Task: estimate the a dielectric-dependent hybrid + spin-orbit coupling result for the interface of β-Al1.5In0.25Ga0.25O3 with β-(Al0.25Ga0.75)2O3, coherently strained to (010)-oriented β-(Al0.25Ga0.75)2O3.
Answer: electron barrier from the first layer into the second -0.479 eV, calculated first layer's gap 6.30 eV and calculated second layer's gap 5.58 eV